| formula | space group | case | theory | remark | result | measured |
|---|---|---|---|---|---|---|
| Cd4ZnTe5 | Imm2 | - | DFT (PBEsol) | - | CBM effective mass 0.05 m0 | - |
| TaV$_2$Nb$_3$N$_6$ | P-62m | (10-10) surface, 13.0 Å film | MS2 | - | mean density of states in a window of roughly ±0.2 eV centred on E$_F$ 0.432 states/eV per atom | - |
| In$_4$AlN$_2$Sb$_3$ | R3m | (11-20) surface, 8.3 Å film | r²SCAN+D3(BJ)-ATM | - | calculated E$_{gap}$ 0.15 eV | - |
| wurtzite CdTe | P6$_3$mc | (10-10) surface, 3.9 Å film | HSE06@PBE | - | VBM depth below vacuum 5.68 eV | CdTe (F-43m): ionisation energy = 5.7 eV |
| body-centered cubic Mo | - | (110) surface, 11.2 Å film | CHGNet 0.3.0 (machine-learned potential) | - | specific surface energy 1.93 J/m² | Mo (bcc, Im-3m): mean surface energy = 2.2 J/m² |
| CsFeS2 | Imm2 | P substituting for S (6-fold site), 1 in 16 | vdW-DF-C09 | - | M$_{tot}$ per cell 1 Bohr magnetons; max. atomic spin moment m$_s$ 2.937 Bohr magnetons | - |
| HfZr$_3$Si$_3$Ge | Pm | - | WC | - | E$_f$ -0.94 eV atom⁻¹ | - |
| Lu$_2$Zn$_{17}$ | R-3m | - | DFT (PBEsol) | - | mean density of states in a window of roughly ±0.4 eV centred on E$_F$ 0.226 states/eV per atom | - |
| GaAl$_2$N$_3$ | Cm | neutral V$_\text{N}$ (site 6 of 6), 24-atom cell | DFT (PBE) | doubtful | M$_{tot}$ per cell 0.458 Bohr magnetons; max. atomic spin moment m$_s$ 0.055 Bohr magnetons | - |
| Si$_4$C$_3$Ge | P-43m | neutral V$_\text{C}$, 64-atom cell | PBE+D3 | doubtful | mean density of states in a window of roughly ±0.4 eV centred on E$_F$ 0.084 states/eV per atom | - |
| WRuN | P4/nmm | - | PET-OMat-S (machine-learned potential) | - | Voigt–Reuss–Hill shear modulus 139.3 GPa; Hill-averaged Young's modulus 365.7 GPa; c$_{11}$ 628.9 GPa; c$_{12}$ 216.1 GPa; c$_{13}$ 197.8 GPa; c$_{33}$ 473.9 GPa | - |
| ordered Hf$_{0.25}$Ti$_{0.75}$O$_2$ | Cm | Nb$_\text{Ti}$ (11-fold site), 16.7% Nb | r2SCAN meta-GGA | doubtful | M$_{tot}$ per cell 1 Bohr magnetons; max. atomic spin moment m$_s$ 0.306 Bohr magnetons | - |
| ordered In$_{0.5}$Ga$_{0.5}$S | P-3m1 | - | PBE+D3(BJ) | - | mean atomic volume 23.8 A^3/atom | - |
| NbSiC$_2$ | R3m | (11-20) surface, 8.0 Å film | DFT (PBEsol) | - | mean nearest-neighbor separation 1.902 Å; film thickness (nucleus to nucleus) 6.492 Å; shortest interatomic distance 1.812 Å | - |
| Al$_4$SiO$_8$ | C2/m | neutral V$_\text{O}$ (next to 4 Al), 26-atom cell | HSE06@PBE | - | calculated largest spacing between adjacent energy levels near the Fermi level 4.432 eV; calculated HOMO-LUMO gap 4.432 eV | undoped Al4SiO8 (mullite, Pbam): band gap = 7.7 eV (single crystal, 2:1-mullite) |
| LaLuO2Cl2 | Imma | - | r2SCAN meta-GGA | doubtful: it includes the strain energy of another functional's geometry | E$_f$ -3.42 eV atom⁻¹ | - |